CaCe2PN5 (I4/mcm); r2SCAN; electron density of states mass 8.0 m_e; effective density of conduction states at 300 K 5.6e+20 per cm³; distance to the next conduction band 0.00 eV; hole mass 0.60 m_e; hole density of states mass 0.58 m_e; effective density of valence states at 300 K 1.1e+19 per cm³
LaCe2O4I (P4/mmm); r2SCAN+U; other spins edge below the valence band top 2.75 eV; other spins edge above the conduction band bottom 0.03 eV
PtAgBi (F-43m); r2SCAN; absorption of a small sphere in water (400 to 700 nm) 18 μm²/μm³; absorption of a small sphere in water (700 to 1350 nm) 5.7 μm²/μm³
BaNi6Al12 (R-3m); r2SCAN; permittivity at 633 nm (ε1) -2.8; permittivity at 633 nm (ε2) 28
KAuThTe3 (Cmcm); r2SCAN+rVV10; energy above hull 0.0 meV/atom; cohesive energy 4.25 eV/atom; density 7.14 g/cm³; formation energy with spin-orbit coupling -1.140 eV/atom
Dy-211 (BaDy2CuO5); r2SCAN; elastic constant (C44) 61.8 GPa; elastic constant (C55) 91.5 GPa; elastic constant (C66) 57.1 GPa
BaLa2WO7 (P2_1/c); r2SCAN; distance to the next valence band 0.00 eV
AlVO3 (P-1); r2SCAN+U; largest spin moment within a sphere 1.49 μB
LuAgSn (P63mc); r2SCAN; shear modulus 44.2 GPa; Young's modulus 112 GPa; Poisson ratio 0.27; density 9.76 g/cm³; hydrostatic bulk modulus 79.7 GPa; universal anisotropy index 0.23
Fr2PbO3 (Cmcm); r2SCAN; mean electron mass 0.38 electron masses
NbFe4Sn (F-43m); r2SCAN; interband ε2 (3 eV) 18; interband ε2 (5 eV) 9.3
AgAuIn2 (Amm2); r2SCAN; interband ε2 (0.5 eV) 58; interband ε2 (0.75 eV) 72; interband ε2 (1 eV) 69; interband ε2 (1.25 eV) 39; interband ε2 (1.5 eV) 30; interband ε2 (2 eV) 20
RbMnO4 (Pnma); r2SCAN; quadrupole coupling size (Mn) 4.35 MHz; highest NQR line (Mn) 1.29 MHz
C10H10Cl4OTi2 (P2_1/c); r2SCAN+rVV10; field gradient Vzz (Ti) -3.67 ×10²¹ V/m²; field gradient's asymmetry (Ti) 0.31; quadrupole coupling size (Ti) 21.9 MHz; highest NQR line (Ti) 4.65 MHz; field gradient Vzz (O) -3.40 ×10²¹ V/m²; field gradient's asymmetry (O) 0.48
BaCuS2 (P4/nmm); r2SCAN; electrons per atom (filled shells, Ba 5p) 6.0; band centre from the Fermi level (filled shells, Ba 5p) -12.29 eV; electrons per atom (filled shells, Cu 3d) 9.6; band centre from the Fermi level (filled shells, Cu 3d) -2.61 eV; electrons per atom (filled shells, S 3p) 5.1; band centre from the Fermi level (filled shells, S 3p) -2.47 eV
Y3AgZn8 (R3m); r2SCAN; field gradient Vzz (Ag) 0.29 ×10²¹ V/m²; field gradient's asymmetry (Ag) 0.00